Simulation summary

* AlN, complex of a C atom occupying a N lattice site and a Hf atom occupying an Al lattice site, charge -1, spin 1/2, about Cs symmetry, nucleus: Al with 1 C at 1.90 Å and 3 N at 1.90 to 1.91 Å, 3.22 Å from the atom with the most spin: HSE06 hybrid DFT (remark: the isotropic part lacks core polarization) isotropic component of the aluminum-27 hyperfine interaction 28.1 MHz, b(²⁷Al) = (A$_∥$ − A$_{iso}$)/2 0.87 MHz
* the reaction WF6* + AlH2* → WF5* + AlH2F* on W(110): harmonic transition-state theory on RPBE//rev-vdW-DF2 (remark: the path may rise further; only an estimate, as no saddle converged) log10 of the reverse rate coefficient in s⁻¹ per surface site at 300 °C, for unit coverages of the reacting species -13.8
* (Zn, Ti) co-doped layered hexagonal AlN with 16.7% Zn and 16.7% Ti on the cation sites, layers held flat, lattice-matched in plane to wurtzite (0001), biaxially strained by 0%, one SQS supercell (Al$_{32}$Zn$_8$Ti$_8$N$_{48}$): r2SCAN+rVV10 CN_eff(Al) 3.5, average bond length of Al 1.831 Å, CN_eff(Zn) 3.5, average bond length of Zn 1.927 Å, CN_eff(Ti) 3.8, average bond length of Ti 1.894 Å
* amorphous mixed oxide of indium, gallium and zinc in the atomic proportions 1:2:1, Ga atom (bonded to 4 O; 3.24 Å from the defect) at an O vacancy holding two H (charge 0; as two H on metals; the missing O was bonded to 1 In, 1 Ga and 1 Zn; nearest metals Zn at 1.8 Å, Ga at 2.1 Å, In at 2.6 Å, Ga at 3.1 Å and Ga at 3.2 Å): HSE06 on r2SCAN geometries (remark: such values missed their lab check; a learned potential made the glass) ⁷¹Ga C_Q -8.9 MHz
* non-crystalline In-Ga oxide of metal composition In:Ga = 1:2, O atom (bonded to 2 In and 2 Ga; 2.68 Å from the defect) at an O vacancy holding one H (charge -1; as H on metal; the missing O was bonded to 3 Ga; nearest metals Ga at 1.9 Å, Ga at 2.2 Å, Ga at 2.5 Å, Ga at 2.5 Å and Ga at 2.9 Å): r2SCAN meta-GGA (remark: not checked against measurements; a learned potential made the glass; metals trap two of the electrons, and in HSE06 such forms are almost never as stable as charge +1; includes a lasting rearrangement of the glass; without the cell's charged background, about 0.2 eV higher per unit of positive charge; with the core hole its sign may differ) initial-state O 1s core-level shift (CLS) from the mean O binding energy in the defect-free film 0.10 eV, ΔE$_B$(O 1s, initial state) with respect to the same site in the defect-free cell 0.06 eV
* the aqueous cleavage of the Ge-Ge bond of Ge(GeH3)(OH)2-GeH3 (a cluster model of germanium) by HF, 1 further explicit water, etchant at 1 mol/L, an alternative to the lowest path found, direct path with no adduct: ωB97M-V/C-PCM//B3LYP-D4 (remark: this method missed its lab check; ωB97M-V's barriers for Ge and SiGe are far above those from measured etch rates) effective activation Gibbs energy at 25 °C (maximum rise above the lowest preceding minimum, reactants included) 202.4 kJ/mol
* Pca2_1 ZrO$_2$ (101) slab in vacuum (4 cation layers), c as the polar axis, unpassivated: r2SCAN+rVV10 (remark: not checked against measurements; it may have no barrier to the lower form; only metastable) E$_{vac}$(P+ face) − E$_{vac}$(P− face) -0.98 eV
* Ga-on-Al substitution close to the Al$_2$O$_3$/Al$_{0.25}$Ga$_{0.75}$N(0001) heterointerface, interface 1, Al$_{0.25}$Ga$_{0.75}$N (0001) (Ga face)/amorphous Al$_2$O$_3$, d = 1.7 Å into the Al$_2$O$_3$, site bonded to 5 O atoms: TASK (remark: one site in one model; shallow levels aren't counted) sole stable charge state within the Al$_{0.25}$Ga$_{0.75}$N band gap 0.00 e
* free-standing rutile (P42/mnm) TiO$_2$(001) slab with 10 cation layers, 2×2 supercell, 4 HF adsorbed on each surface per 84 Å² cell: r2SCAN+rVV10 (remark: not checked against measurements; sensitive to the arrangement of H) absolute vacuum-level difference between the two surfaces 0.01 eV, ΔIP vs. bare film (bulk VBM reference, mean of both surfaces) 1.56 eV
* Al(iPr-amd)Cl2(ads) → AlCl2(ads) + iPr-amd(ads) on NiAl(100) with Al termination, iPr-amd: N,N'-diisopropylacetamidinate: optB88-vdW//rev-vdW-DF2 (remark: the same calculation in rev-vdW-DF2 missed its lab check; the barrier may be far too high, as the path may not begin at the reactant's lowest pose) activation energy from the adsorbed reactant 0.52 eV, saddle-point energy with respect to the gaseous reactant -2.25 eV
* 3C-SiC, Co atom occupying a Si lattice site, 3C polytype, charge -2, spin 3/2, about Td symmetry, nucleus: C with 4 Si at 1.88 to 1.89 Å, 5.66 Å from the atom with the most spin, mean of 4 alike: PBEsol on HSE06 geometries isotropic ¹³C hyperfine coupling constant 2.56 MHz, dipolar part of the ¹³C hyperfine interaction, (A∥ − A$_{iso}$)/2 0.06 MHz, net spin within the atom's Voronoi cell 0.003 electrons
* non-crystalline In-Zn oxide of metal composition In:Zn = 1:3, O atom (bonded to 4 Zn at 1.89 to 2.03 Å), defect-free, melt-quenched sample 5: r2SCAN meta-GGA (remark: such values missed their lab check; a learned potential made the glass) ¹⁷O QCC (C_Q) 2.30 MHz, asymmetry parameter η of the electric field gradient tensor 0.42
* hydroxylated (0001) surface of α-Al$_2$O$_3$ with OH coverages of 5.1 nm⁻² (terminal) and 5.1 nm⁻² (bridging), surface O atom (bonded to 3 Al; 2.4 Å below the adsorbate-free surface's top heavy atom) beside reacted aniline (turned into C6H8N (with H from the slab, with no bond to the surface)), areal coverage of 0.73 per square nanometer: r2SCAN on r2SCAN+rVV10 geometries (remark: other products may be lower) O Bader charge (ground state) -1.66 e, final-state partial charge on O from Bader analysis, including the charge of the core hole -0.93 e
* ($\bar{1}$11) surface of monoclinic HfO$_2$, hydroxylated with 2.3 terminal and 2.3 bridging OH per nm², reaction OH* + N2H4 → NHNH2* + H2O (surface group's replacement), simulation box cross-sectional area: 1.31 nm2: HSE06-D3(BJ)//r2SCAN+rVV10 calculated gap between the highest occupied and lowest unoccupied levels of the unreacted thin slab (surface states included) 5.93 eV, slab HOMO energy vs. vacuum before reaction -7.76 eV, E$_{LUMO}$ of the slab vs. vacuum (before the step) -1.83 eV, calculated E$_{gap}$ (thin slab, incl. surface states, after reaction, any gas product removed) 4.62 eV, highest occupied level of the slab relative to the vacuum level after the reaction and removal of any gaseous product -5.88 eV, E$_{LUMO}$ of the reacted slab vs. vacuum (any gas-phase product removed) -1.25 eV
* non-crystalline Ga-Zn oxide of metal composition Ga:Zn = 1:2, Ga atom (bonded to 4 O; 3.65 Å from the defect) at an O vacancy holding one H (charge +1; as H on metal; the missing O was bonded to 1 Ga and 2 Zn; nearest metals Ga at 1.8 Å, Zn at 1.9 Å, Zn at 2.6 Å, Zn at 3.4 Å and Ga at 3.4 Å): LAK on r2SCAN geometries (remark: such values missed their lab check; a learned potential made the glass) ⁷¹Ga C_Q 19.5 MHz
* Ti2AlC [P63/mmc], Ir migration by the vacancy mechanism, on Al's site, paired with a vacancy of Al: r2SCAN meta-GGA (remark: not checked against measurements; activation energies built on it missed their lab check) migration barrier within the (001) plane 0.96 eV, E$_{saddle}$,max (solute hops) − E$_{min}$ (solute–vacancy pair) 0.49 eV
* V2N [P-31m], Pd migration by the vacancy mechanism, on V's site, paired with a vacancy of V: RPBE on r2SCAN geometries (remark: not checked against measurements; activation energies built on it missed their lab check) 3D migration barrier 2.62 eV, E$_{saddle}$,max (solute hops) − E$_{min}$ (solute–vacancy pair) 0.83 eV
* Co at the Σ3 (112)[1-10] symmetric tilt grain boundary in fcc Ir, one solute atom per 0.72 nm²: DFT (PBEsol) (remark: only its sign in r2SCAN was checked against measurements) Rice-Wang ΔW$_{sep}$ per solute, most favorable free-surface site on either side of the fracture (< 0 embrittling) 0.02 eV
* TiI4 adsorbed on Al-terminated γ-TiAl(110) precovered with 6.6 C2H5 per nm², 1.37 nm² cell: optB88-vdW//rev-vdW-DF2 (remark: the same calculation in rev-vdW-DF2 missed its lab check on clean surfaces; the surface itself rearranges; the program warned about an electronic state; may include a further rebuilding of the surface) adsorption energy, with more negative values meaning stronger binding -0.87 eV
* reaction of the SiGe model cluster Si(GeH$_3$)$_3$-GeH$_3$ with HF$_2$⁻ and NH$_4$⁺ in water that breaks the Si–Ge bond, adduct-free direct pathway, 1 M etchant as a preformed complex, 3 added explicit waters: ωB97M-V/SMD//B3LYP-D4 (remark: this method missed its lab check; ωB97M-V's barriers for Ge and SiGe are far above those from measured etch rates) gas-phase ΔE$_{el}$ part of the activation Gibbs energy at 25 °C 80.4 kJ/mol, continuum solvation contribution to the Gibbs energy of activation at 25 °C -26.6 kJ/mol, ΔZPVE term in ΔG‡ (25 °C) 0.0 kJ/mol, thermal enthalpy term ΔH‡_therm of the Gibbs energy of activation at 25 °C 0.7 kJ/mol, entropy term (-TΔS) of the free energy barrier at 25 °C 54.4 kJ/mol
* Ru [No. 225], under uniaxial tension along [211], all other stress components relaxed: r2SCAN meta-GGA (remark: this method missed its lab check; in r2SCAN an instability sets in before the peak) theoretical tensile strength, taken at the first true-stress peak 47.6 GPa, σ$_{ideal}$/E 0.094
* CoSi [No. 198], B20 structure, shear plane (001), shear direction [100], other stress components held at zero: DFT (PBEsol) true shear stress at a shear strain of 18.5% 18.0 GPa, true shear stress at a shear strain of 19.2% 17.9 GPa, true shear stress at a shear strain of 20.1% 17.3 GPa, true shear stress at a shear strain of 21% 16.2 GPa
* O_1 on Os(0001): DFT (PBEsol) (remark: not checked against measurements) ΔE$_{ads}$ from the free atom (negative = exothermic) -6.307 eV
* fluorinated bixbyite In2O3(111), with 10.1 F per nm², recoil ejection of O from the surface, kick along the outward normal to the O atom, which has 3 O-In bonds to the surface and lies 1.27 Å below the highest atom, 1.78 nm² cell at 0 K: RPBE on r2SCAN geometries (remark: not checked against measurements) single-point removal energy of neutral O with no geometry optimization 5.79 eV